DFT results

compound & space group & case & method & incompressibility [GPa] \\
\hline
Ga₂NiCoZrSc & Pmn2₁, #31 & nonmagnetic calculation & DFT (PBE) & 127 \\